Simulation summary

Crystal & Space group & Case & Functional & net magnetic moment μ [μB/atom] \\
\hline
FeCoPdAu & Pmmm & on the lattice of FeCoPdNi & PBEsol & 1.19 \\
ordered MnS0.5Se0.5 & R-3m & ferromagnetic & PBE & 2.25 \\